DFT results

At the PET-MAD-S 1.6 (machine-learned potential) level, K2CdSiS3Te (space group Cm, monoclinic) (remark: without LO-TO splitting) shows a top zone-centre optical mode of 514 cm⁻¹. At the PBEsol level, cubic double perovskite Ba2ZnWO6 (+3.6% biaxial strain in the (110) plane) (remark: doubtful: two programs disagree under PBEsol) shows a lowest optical phonon frequency at Γ (imaginary shown as negative) of 47.16 cm⁻¹. According to PET-MAD-S 1.6 (machine-learned potential), CdZnSi2As4 (space group I-4, tetragonal) has a bulk modulus of 66 GPa. According to r2SCAN, Ti4Pt4Si3Ge (space group P-43m) has an average volume per atom of 17.0 A^3/atom.